Computed values

cubic BaF2(111)/orthorhombic CsCuO(010) interface, coincidence cell 3 by r2SCAN+rVV10 → work of separation 0.307 J/m², shortest distance across 2.72 Å, interface dipole 1.43 eV